Simulation summary

Crystal	System	Functional	Mean distance from P to 4 O neighbours (for the defect's P) [Å]	Net spin moment [μB]
α-quartz GeO$_{2}$	Hf$_{\mathrm{Ge}}$–P$_{\mathrm{Ge}}$, charge +1, C1 symmetry	DFT-r2SCAN	1.538	0